With r²SCAN+rVV10, we obtain for the band of the bend of CH bonded to two C and Hf (the 5th highest in wavenumber of 6 such; 4 modes per cell) at the reacting site before the step O-Hf(C5H5)2Cl* + H2O → O-Hf(C5H5)2(OH)* + HCl (earlier: HfCp2Cl2 binds at O-H and loses Cl as HCl) on α-cristobalite SiO2(101) surface with 4.9 single silanol groups per nm² (1.6 nm² cell) (remark: not checked against measurements) an infrared intensity (per cell, field normal to the surface) of 46 km/mol.